DFT results

According to PBEsol, Al$_2$MgO$_6$Sn (R3) has an average volume per atom of 10 Å^3/atom.

According to HISS, a neutral Cu-on-Pd antisite in Sc4PdCu2Ga (R-3m) (32-atom cell) has a density of states within about 0.4 eV of the Fermi energy of 0.499 states/eV per atom.

At the HSE06 level, Mo$_2$NbTa$_2$W$_2$ (Amm2) shows an average volume per atom of 16 Å^3/atom.

At the PBEsol level, platinum on the palladium site in Cu$_2$Pd$_2$Sn (C2/m) (on 1 of 12 sublattice sites) shows a density of states within about 0.4 eV of the Fermi energy of 0.378 states/eV per atom.

At the TASK level, neutral copper at an interstitial site in AlI$_4$Tl (P2$_1$/c) (24-atom supercell) shows a cell spin magnetic moment of 0.979 μ_B and a maximum site-projected spin moment of 0.138 μ_B.

According to HSE06, the (100) surface of BaCaCdPAs (Cmc21) (8.7 Å film) has an avg. NN distance r$_{NN}$ of 2.768 Å, a separation of the film's two opposite outermost atomic planes of 6.706 Å and a minimum nearest-neighbour distance of 2.583 Å.

At the HSE06 level, Bi substituting for Mn in Ca2MnO3 (P-3m1) (1 in 4) shows a calculated widest DOS gap near the Fermi level E$_F$ of 1.750 eV, a calculated HOMO-LUMO gap of 0.771 eV and a maximum site-projected spin moment of 4.568 μ_B.

According to HSE06, a (010) thin film of TaW$_3$ (~9 Å slab cut parallel to {110} of the cubic parent structure, with Ti occupying the outermost Ta sites) has a density of states within about 0.2 eV of the Fermi energy of 0.624 states/eV per atom.

According to AK13, ordered In$_{0.4}$Ga$_{0.2}$Al$_{0.4}$As (I$\bar{4}$m2) has a calculated widest DOS gap near the Fermi level E$_F$ of 1.498 eV and a calculated HOMO-LUMO gap of 1.498 eV.

According to HSE06, a freestanding sheet of Pt$_2$SSe$_5$V (remark: doubtful) has a valence band maximum below the vacuum level of 5.9 eV.

According to PBEsol, the AsNaTe$_2$Zr$_2$(11$\bar{2}$0) surface (R$\bar{3}$m) (d$_{slab}$ = 4.0 Å) has an E$_{surf}$ of 0.7 J m⁻².

At the PBEsol level, the FeNi$_3$(11$\bar{2}$0) surface (R$\bar{3}$m) (d$_{slab}$ = 7.4 Å) shows a density of states within about 0.2 eV of the Fermi energy of 1.353 states/eV per atom, a spin polarisation of the electronic states near the Fermi level of -73.25 % and a maximum site-projected spin moment of 2.947 μ_B.

According to PBE0, tungsten on the antimony site (site 2 of 2) in hexagonal GeSb$_4$Te$_7$ (P$\bar{3}$m1) (on 1 of 16 sublattice sites) has a calculated widest DOS gap near the Fermi level E$_F$ of 0.899 eV, a calculated HOMO-LUMO gap of 0.899 eV, a cell spin magnetic moment of 3 μ_B and a maximum site-projected spin moment of 2.116 μ_B. Experiment gives GeSb4Te7 (amorphous) an optical gap of 0.5 eV (film, optical transmission).

At the HSE06 level, CsCuAs (P-1) shows a density of states within about 0.4 eV of the Fermi energy of 0.458 states/eV per atom.

According to r²SCAN, a (110) thin film of AlNbRh$_2$ (t ≈ 8 Å, outermost Al atoms replaced with Sn) has a density of states within about 0.2 eV of the Fermi energy of 0.703 states/eV per atom.

According to MS2, copper on the mercury site in ordered Hg$_{0.5}$Mg$_{0.5}$Se$_{0.5}$Te$_{0.5}$ (R3m) (on 1 of 7 sublattice sites) (remark: doubtful: it includes the strain energy of another functional's geometry) has a substitution energy E$_{sub}$ of 1.0 eV.

According to PET-MAD-S 1.6+D3(BJ) (machine-learned potential), the P$_3$Ru(001) surface (P$\bar{1}$) (d$_{slab}$ = 18.1 Å) has an E$_{surf}$ of 2.0 J m⁻².

According to SevenNet-0 (machine-learned potential), Pd$_3$Sc$_2$Y (P4/mmm) has an average volume per atom of 19 Å^3/atom.

At the optB86b-vdW level, a (010) thin film of AlO$_3$Y (slab thickness of about 11 Å, indexed in the ordered cell, O atoms nearest the surface replaced with S) shows a valence band maximum below the vacuum level of 6.5 eV.

According to PET-OMat-S (machine-learned potential), ordered Mg$_{2.5}$Cd$_{0.5}$Ga (Amm2) (remark: doubtful: the cell and its end members may not have kept one structure) has a mixing enthalpy with respect to Cmcm Mg$_3$Ga and Cmcm Cd$_3$Ga of -17.16 meV/atom.

At the MS1 level, Pt5Ag6 (C2/m) (remark: doubtful: it includes the strain energy of another functional's geometry) shows an enthalpy of formation of 0.0 eV/atom.

At the rVV10 level, a freestanding sheet of ordered TlOCl$_{0.5}$Br$_{0.5}$ (Pmm2) (3-layer-thick film) (remark: doubtful) shows a valence band maximum below the vacuum level of 7.7 eV.

According to HSE06, Mg2CdSe3 (Cc) has an average volume per atom of 27 Å^3/atom.

According to r²SCAN, the (110) surface of GdAg2 (I4/mmm) (13.0 Å film) has a vacuum work function of 3.5 eV.